[r²SCAN] intermetallic Ti2PdIn (#123): imaginary part of the dielectric constant due to interband transitions at 3 eV = 11, imaginary part of the dielectric constant due to interband transitions at 5 eV = 9.8
[r²SCAN] intermetallic MgZr4Rh (#123): spectral reflectance R(λ) at 450 nm = 55 %, spectral reflectance R(λ) at 550 nm = 60 %, spectral reflectance R(λ) at 633 nm = 62 %, spectral reflectance R(λ) at 650 nm = 62 %
[r²SCAN] scandium rhodium silicide (Sc2Rh3Si5) (#15): imaginary part of the dielectric constant due to interband transitions at 3 eV = 15, imaginary part of the dielectric constant due to interband transitions at 5 eV = 10
[r²SCAN] cubic K2SiF6 (Fm-3m): occupation n_3p per K atom = 6.0, occupied K 3p band center relative to the valence band maximum = -9.13 eV, occupation n_3p per Si atom = 0.6, occupied Si 3p band center relative to the valence band maximum = -3.73 eV, occupation n_2p per F atom = 5.7, occupied F 2p band center relative to the valence band maximum = -1.67 eV